DFT-r2SCAN run on Ti-Ni-In compound Ti2Ni2In in No. 136 finished: calculated electronic band gap = 0.0 eV
HSEsol run on Ga2PSb, film with its surfaces parallel to the (11-20) planes, about 8 Å thick, with bismuth in place of the outermost antimony finished: calculated electronic band gap = 1.5 eV
DFT (LDA) run on Cu, film with its surfaces parallel to the (110) planes, about 10 Å thick, with rhodium in place of the outermost copper finished: calculated electronic band gap = 0.0 eV
GW (G0W0 from PBEsol) run on In2AlGaP2As2 in Fmm2 finished: calculated electronic band gap = 1.3 eV
HSE06@PBE run on SnPtSSe3 in Pm finished: calculated electronic band gap = 0.6 eV
DFT-r2SCAN run on Ga5As4Sb in No. 160, (11-20) surface plane, t_film = 8.1 Å finished: calculated electronic band gap = 1.1 eV
DFT-PBE run on yttrium aluminum tin germanide (Y2AlSnGe2), film with its surfaces parallel to the (100) planes, ≈10-Å-thick layer with the outermost Y substituted by La, indices in the ordered crystal's lattice basis finished: calculated electronic band gap = 0.0 eV
DFT (LDA) run on Ga3AlP2As2 in No. 160, (11-20) surface plane, t_film = 5.9 Å finished: calculated electronic band gap = 0.2 eV
DFT-r2SCAN run on W3MoS4Se4 in No. 6 finished: calculated electronic band gap = 0.9 eV
WC run on palladium nickel silicide (PdNiSi2) in No. 4, (100) surface plane, t_film = 4.5 Å finished: calculated electronic band gap = 0.0 eV
WC run on Mn2VPO7 in No. 8 finished: calculated electronic band gap = 0.5 eV
DFT-r2SCAN run on PbSi5C6 in No. 157, (10-10) surface plane, t_film = 14.4 Å finished: calculated electronic band gap = 1.8 eV